Calculated properties

compound, system, method, remark, length of the hop over the barrier [Å], largest net move of an atom of the glass in the hop over the barrier [Å], barrier of that single hop from its shallower side (at coarser settings) [eV], barrier of that single hop from its deeper side (at coarser settings) [eV]
ZrO2 with an amorphous structure, "one Kr atom, at the bottleneck of one simulation cell, within a ring of 5 Zr and 5 O, centered 1.12 Å from the nearest atom of the unperturbed glass, shortest contact Kr···O 2.48 Å", r²SCAN+rVV10, "a learned potential made the glass; bonds of the glass change; one of the path's saddles is unconfirmed, so the barrier may be too low; a lower path may be missing", 5.4, 1.0, 2.47, 4.36
densified form of amorphous SiO2, "one Cl2 molecule, at the bottleneck of one simulation cell, within a ring of 9 Si and 9 O, centered 1.96 Å from the nearest atom of the unperturbed glass, shortest contact Cl···O 2.59 Å", r²SCAN+rVV10, "the glass is a bond-switching model; for the intact gas, which may also react with the glass", 4.1, 0.7, 1.21, 2.59